Computed values

| formula | space group | case | theory | result |
|---|---|---|---|---|
| C4H3N3 | Pc | +3% uniaxial strain along [001] | HSE06+D3 | longest distance from H to its first shell of neighbours 1.078 Å; mean transverse strain -0.987 % |
| C20H10N4O2 | P-1, #2 | pressure: 1 GPa | r²SCAN+D3(BJ) | longest distance from H to its first shell of neighbours 1.084 Å; change in volume -5.235 % |
| oxammite (C2H10N2O5) | - | - | HSE06+D3 | longest distance from H to its first shell of neighbours 1.035 Å |
| C14H6Mn2O6 | P-1 | at 6 GPa | HSE06+D3 | longest distance from H to its first shell of neighbours 1.072 Å; change in volume -21.69 % |
| C6H9N5Pd | P-1, #2 | pressure: 2 GPa | r²SCAN+D3(BJ) | longest distance from H to its first shell of neighbours 1.091 Å; change in volume -8.622 % |
| C4H8N2OS | P21/c, #14 | pressure: 4 GPa | r²SCAN+D3(BJ) | longest distance from H to its first shell of neighbours 1.091 Å; change in volume -18.01 % |
| C16H8F6O6S2 | P-1, #2 | pressure: 1.5 GPa | HSE06+D3 | longest distance from H to its first shell of neighbours 1.080 Å; change in volume -8.782 % |
| C18H16N2O4 | P-1, #2 | pressure: 3 GPa | r²SCAN+D3(BJ) | longest distance from H to its first shell of neighbours 1.087 Å; change in volume -13.00 % |